Q: What does DFT-HSE06 give for Al3In2Ti3 [Amm2, orthorhombic] (fixed Mg3Ti3In2 cell) (remark: doubtful: the cells may be in different spin or electronic states, so their differences needn't come from the stated change)?
A: The total magnetic moment per atom is 0.0 Bohr magnetons per atom.

Q: What does BEEF-vdW give for CoNi3S4 [P-43m, cubic]?
A: The total magnetic moment per atom is 0.2 Bohr magnetons per atom.

Task: estimate the DFT-PBEsol result for CoGaNi2 [P4/mmm, tetragonal] (-1% uniaxial deformation along [001]).
Answer: total magnetic moment per atom 0.5 Bohr magnetons per atom

Task: estimate the DFT-r2SCAN result for GaO6V3 [R3, rhombohedral].
Answer: total magnetic moment per atom 0.6 Bohr magnetons per atom

Task: estimate the OFR2 result for Co2PdPt [P4/mmm, tetragonal].
Answer: total magnetic moment per atom 1.1 Bohr magnetons per atom

Task: estimate the DFT-r2SCAN result for BaEu4Y [P4/mmm, tetragonal] (fixed BaEu4Ca cell).
Answer: total magnetic moment per atom 5.3 Bohr magnetons per atom

Q: What does rev-vdW-DF2 give for MnTe4Ti [P-3m1, trigonal] (external pressure of 1 GPa)?
A: The total magnetic moment per atom is 0.4 Bohr magnetons per atom.

Task: estimate the DFT-PBEsol result for Mn3V2 [I4/mmm, tetragonal] (fixed V2Ru3 cell) (remark: doubtful).
Answer: total magnetic moment per atom 0.4 Bohr magnetons per atom